First-principles data

We ran r2SCAN+rVV10 on GeSSe (Imma) and found that its density of electronic states g(E) within roughly 0.4 eV on either side of the Fermi level is 0.179 states/eV per atom.